Computed values

[GLLB-SC] C6Si5Sn in C2, No. 5: hole mass (harmonic mean over directions) = 0.581 m_e